Simulation summary

| Compound | Symmetry | Case | Theory | ΔHf [eV per atom] |
|---|---|---|---|---|
| monoclinic MgSnAt4 | C2/m | 2D slab, 1-layer slab | rVV10 | -0.68 |